Calculated properties

Compound; Symmetry; Case; Method; Remark; Result
WTeSe; P-6m2; (10-15) surface; r2SCAN+rVV10; may be polar; E_surf 0.8 J/m^2
CaAgP (10-11); #194; -; RPBE; relaxed again to a volume 9% larger than its try's; E_ads of NH (RPBE) 0.60 eV
PbZrO4; #13; temperature: 1600; PET-MAD corrected by r2SCAN, by classical dynamics at 300 K; -; linear CTE at room temperature (MD, DFT-corrected potential) 5.7 ppm/K
Mg2GeSiN4 (010); #7; -; r2SCAN; on (010), C next to Mg, H to Mg and N; "dissociative adsorption barrier of gas-phase CH4 (r2SCAN) 0.29 eV; energy barrier for CH4 dissociation from the molecularly adsorbed state (r²SCAN) 0.52 eV; r²SCAN transition state energy for dissociative chemisorption of CH4 0.29 eV"
YCr4C4 (130); #87; -; r2SCAN; on (130), N next to Y, H to C and Y; "energy barrier for NH3 dissociation from the molecularly adsorbed state (r²SCAN) 0.86 eV; r²SCAN transition state energy for dissociative chemisorption of NH3 -0.1 eV"
Ca6SnO8; #225; -; r2SCAN; -; net spin moment 0.0 μ_B/atom
Co2SeS3; #148; -; r2SCAN; -; average volume per atom 15 Å3/atom
ZrAl2Ge; #139; compare: mixture; RPBE; -; "volume calculated with the RPBE functional 17.89 Å3/atom; E_form (GGA-RPBE) -0.436 eV atom⁻¹"
InGa2Sb3; #36; -; r2SCANh; -; formation energy from the elements -0.3 eV atom⁻¹
Cd2Zn4(NH2)3F9; #31; -; HSE06; -; average volume per atom 13 Å3/atom
C2H6ON2; #14; -; G0W0 from r2SCAN, before the exciton; -; calculated G0W0 band gap without excitonic effects 8.27 eV
Ti25Mo5N29; #83; -; PBEsol; -; bulk elastic modulus 308 GPa
pyrochlore Y2Ti2O7; -; -; r2SCAN; -; net spin moment 0.0 μ_B/atom
Nb3SeS4; #187; -; r2SCAN+rVV10; -; average volume per atom 19 Å3/atom
CaSc2TeO7; #63; argon interstitial defect; the study of a defect (r2SCAN, against HSE06's band edges); -; "ΔHf of the defect at EF = E_VBM + Eg/2 in its most favorable growth limit 5.99 eV; formation energy of the interstitial with the Fermi level at midgap, referenced to the pure element 5.99 eV"
Mo4PdAuN2 (001); #10; -; r2SCAN; -; E_surf 1.3 J/m^2
Ca3Y3ScAl6Sn3O24; R-3c; -; r2SCAN+rVV10; -; average volume per atom 12 Å3/atom
ScHfO2; #164; -; r2SCAN; -; bulk elastic modulus 179 GPa
MnGe2O6; P42/mnm; -; r2SCAN+U; -; "ρ 5.87 g/cm3; formation energy with respect to competing phases 0 meV atom⁻¹"
YSb4I15; #2; -; r2SCAN+D3; -; net spin moment 0.0 μ_B/atom
ScTaC2; #194; -; r2SCAN; -; "ρ 8.88 g/cm3; formation energy with respect to competing phases 149 meV atom⁻¹; atomization energy per atom 7.48 eV atom⁻¹; electronic DOS g(EF) 0.15 per eV per atom"
Pd5AuPb2; #123; -; r2SCAN; -; average volume per atom 17 Å3/atom
Ba2Sr4NiCoFeMo3O18; #143; -; r2SCAN; -; net spin moment 0.2 μ_B/atom
Ni5Cu7; #65; -; r2SCAN; -; bulk elastic modulus 187 GPa
Hf3TaC4; R-3m; -; r2SCAN; -; net spin moment 0.0 μ_B/atom
Zn3V5O15; #2; -; r2SCAN+U; -; formation energy from the elements -2.2 eV atom⁻¹
CaPbLaOF5; P3m1; (01-12) surface; r2SCAN; -; E_surf 0.5 J/m^2
In8Te12S3; C2/c; neutral In vacancy; r2SCAN+rVV10; -; net magnetic moment of the vacancy supercell relative to the pristine supercell 0.95 μ_B
Sc4SbAs3; Pm-3m; -; r2SCAN+rVV10; -; calculated E_gap 0.0 eV
Li2HfZrCo2Si2; #115; -; r2SCAN; -; formation energy from the elements -0.5 eV atom⁻¹
Y3Ni2RhSb3 (130); #44; no spin; PBEsol; -; vacuum work function 3.9 eV
Pt2CuHg2; Cmmm; -; LDA; -; "shear modulus G 40 GPa; Young's modulus E 110 GPa"